{"formula": "trigonal MoTaS2Se2", "sg": "P3m1", "case": "neutral selenium vacancy defect (Vac_Se) (next to 3 Ta), 24-atom supercell, referenced to the pure elements", "xc": "MACE-MPA-0 (machine-learned potential)", "remark": "doubtful: it includes the strain energy of another functional's geometry", "defect formation energy [eV]": 2.01}
{"formula": "orthorhombic Sc2InN3", "sg": "Immm", "case": "neutral indium vacancy defect (Vac_In), 30-atom supercell, referenced to the pure elements", "xc": "PBEsol", "defect formation energy [eV]": 4.79}
{"formula": "trigonal ordered HfS1.8Se0.2", "sg": "P3m1", "case": "neutral selenium on the sulfur site (Se_S) (site 9 of 9), 45-atom supercell, referenced to the pure elements", "xc": "rev-vdW-DF2", "defect formation energy [eV]": 0.60}
{"formula": "SnGe7", "sg": "Amm2", "case": "neutral Sn vacancy, 32-atom cell, Sn-rich", "xc": "revPBE", "remark": "doubtful: it includes the strain energy of another functional's geometry", "defect formation energy [eV]": 1.17}
{"formula": "ilmenite-type ZnTiO3", "sg": "R-3", "case": "neutral Li interstitial, 40-atom cell, from the pure elements", "xc": "SevenNet-l3i5 (machine-learned potential)", "defect formation energy [eV]": -0.75}
{"formula": "orthorhombic Ba2BiSbO4Cl2", "sg": "Amm2", "case": "neutral chlorine vacancy defect (Vac_Cl) (21-fold site), 30-atom supercell, referenced to the pure elements", "xc": "PBEsol+D3", "remark": "doubtful: it includes the strain energy of another functional's geometry", "defect formation energy [eV]": 5.05}
{"formula": "monoclinic LaYNb2O8", "sg": "C2", "case": "neutral lanthanum on the niobium site (La_Nb) (site 1 of 2), 24-atom supercell, referenced to the pure elements", "xc": "SevenNet-0 (machine-learned potential)", "defect formation energy [eV]": 3.07}
{"formula": "trigonal ZrTi2N3", "sg": "P-3m1", "case": "neutral nitrogen vacancy defect (Vac_N) (next to 6 Ti), 24-atom supercell, referenced to the pure elements", "xc": "WC", "remark": "doubtful: it includes the strain energy of another functional's geometry", "defect formation energy [eV]": 3.42}
{"formula": "SnPbSSe", "case": "neutral lead on the selenium site (Pb_Se) in a sheet, 36-atom supercell, referenced to the pure elements", "xc": "PET-MAD-S 1.6 (machine-learned potential)", "defect formation energy [eV]": 2.86}
{"formula": "orthorhombic Ni3Au2Cd3", "sg": "Pmmm", "case": "neutral cadmium vacancy defect (Vac_Cd) (next to 4 Au, 4 Cd and 4 Ni), 32-atom supercell, referenced to the pure elements", "xc": "r²SCAN+rVV10", "remark": "doubtful: it includes the strain energy of another functional's geometry", "defect formation energy [eV]": 1.24}
{"formula": "rhombohedral ordered Ga0.6Al0.4As", "sg": "R3m", "case": "neutral arsenic vacancy defect (Vac_As) (site 3 of 5), 40-atom supercell, referenced to the pure elements", "xc": "r2SCAN", "remark": "doubtful: it includes the strain energy of another functional's geometry", "defect formation energy [eV]": 3.78}
{"formula": "monoclinic hafnium germanate (HfGeO4)", "sg": "C2/c", "case": "neutral germanium vacancy defect (Vac_Ge), 24-atom supercell, referenced to the pure elements", "xc": "r2SCAN", "defect formation energy [eV]": 11.01}
{"formula": "Sr2NCl", "sg": "R-3m", "case": "neutral Cl vacancy, under +1% of biaxial strain in the (0001) plane, 28-atom cell, from the pure elements", "xc": "PBE", "remark": "doubtful: it includes the strain energy of another functional's geometry", "defect formation energy [eV]": 4.57}
{"formula": "Mg2CdZnS4", "sg": "R3m", "case": "neutral Mg-on-Zn antisite, 32-atom cell, from the pure elements", "xc": "MACE-MPA-0 (machine-learned potential)", "defect formation energy [eV]": -1.32}
{"formula": "TiSiC2", "sg": "P3m1", "case": "neutral Ti-on-Si antisite (site 2 of 2), under -1.5% of biaxial strain in the (0001) plane (on the ordered crystal's own axes), 32-atom cell, from the pure elements", "xc": "LDA", "remark": "doubtful: it includes the strain energy of another functional's geometry", "defect formation energy [eV]": 0.57}
{"formula": "Cu3In2AlO6", "sg": "C2/m", "case": "neutral Al-on-Cu antisite (4-fold site), 36-atom cell, from the pure elements", "xc": "PBE", "remark": "doubtful: it includes the strain energy of another functional's geometry", "defect formation energy [eV]": -0.50}
{"formula": "cubic ordered CdSe0.75S0.25", "sg": "P-43m", "case": "neutral sulfur vacancy defect (Vac_S), 32-atom supercell, referenced to the pure elements", "xc": "PBE", "defect formation energy [eV]": 2.64}
{"formula": "SrPtSi", "sg": "P213", "case": "neutral Si vacancy, 24-atom cell, from the pure elements", "xc": "PET-OMAD-S (machine-learned potential)", "defect formation energy [eV]": 2.58}
{"formula": "Al6As3SbP2", "sg": "Cm", "case": "neutral Al vacancy (site 1 of 4), 36-atom cell, from the pure elements", "xc": "PBEsol", "defect formation energy [eV]": 4.11}
{"formula": "cubic Na3BiSe4", "sg": "I-43m", "case": "neutral selenium on the bismuth site (Se_Bi), 32-atom supercell, referenced to the pure elements", "xc": "PBEsol", "defect formation energy [eV]": 0.92}
{"formula": "triclinic ordered Bi2S1.5Te1.5", "sg": "P-1", "case": "neutral sulfur on the tellurium site (S_Te) (3-fold site), 30-atom supercell, referenced to the pure elements", "xc": "PBE+D3(BJ)", "defect formation energy [eV]": -0.30}
{"formula": "trigonal Pt3TeSe5", "sg": "P3m1", "case": "neutral platinum vacancy defect (Vac_Pt) (site 2 of 3), 36-atom supercell, referenced to the pure elements", "xc": "r²SCAN+D3(BJ)", "defect formation energy [eV]": 2.85}
{"formula": "Ga4Se3S", "sg": "P3m1", "case": "neutral Se vacancy (site 1 of 3), 32-atom cell, from the pure elements", "xc": "vdW-DF-cx", "remark": "doubtful: it includes the strain energy of another functional's geometry", "defect formation energy [eV]": 2.81}
{"formula": "trigonal GeSi3C3Sn", "sg": "P3m1", "case": "neutral carbon vacancy defect (Vac_C) (site 1 of 3), 32-atom supercell, referenced to the pure elements", "xc": "PBEsol", "remark": "doubtful: it includes the strain energy of another functional's geometry", "defect formation energy [eV]": 2.55}
{"formula": "hexagonal TaWS2Se2", "sg": "P-6m2", "case": "neutral lithium in an interstitial position (Li_i), 24-atom supercell, referenced to the pure elements", "xc": "LDA", "remark": "doubtful: it includes the strain energy of another functional's geometry", "defect formation energy [eV]": -1.76}
{"formula": "monoclinic ordered Sc0.6Al0.4N", "sg": "C2/m", "case": "neutral nitrogen vacancy defect (Vac_N) (next to 3 Al and 3 Sc), 30-atom supercell, referenced to the pure elements", "xc": "PBE", "remark": "doubtful: it includes the strain energy of another functional's geometry", "defect formation energy [eV]": 3.33}
{"formula": "cubic Li2PdAl", "sg": "F-43m", "case": "neutral aluminum vacancy defect (Vac_Al), 64-atom supercell, referenced to the pure elements", "xc": "PBEsol", "remark": "doubtful", "defect formation energy [eV]": 1.23}
{"formula": "orthorhombic YCu4Al8", "sg": "Immm", "case": "neutral aluminum vacancy defect (Vac_Al) (10-fold site), 26-atom supercell, referenced to the pure elements", "xc": "PBEsol", "defect formation energy [eV]": 0.72}
{"formula": "monoclinic MgCoO2", "sg": "Pc", "case": "neutral oxygen vacancy defect (Vac_O) (next to 3 Co and 1 Mg), 32-atom supercell, referenced to the pure elements", "xc": "PBEsol", "defect formation energy [eV]": 4.05}
{"formula": "hexagonal WVN2", "sg": "P6_3/mmc", "case": "neutral nitrogen vacancy defect (Va_N), 32-atom supercell, referenced to the pure elements", "xc": "PBE", "defect formation energy [eV]": 2.46}
{"formula": "tetragonal GeSi5", "sg": "I-4m2", "case": "neutral copper in an interstitial position (Cu_i), Ge-rich limit, 30-atom supercell", "xc": "MACE-MPA-0 (machine-learned potential)", "defect formation energy [eV]": 1.21}
{"formula": "monoclinic BiSb3SeTe5", "sg": "Cm", "case": "neutral antimony vacancy defect (Vac_Sb) (site 3 of 3), 30-atom supercell, referenced to the pure elements", "xc": "PET-OMat-S+D3(BJ) (machine-learned potential)", "defect formation energy [eV]": 1.42}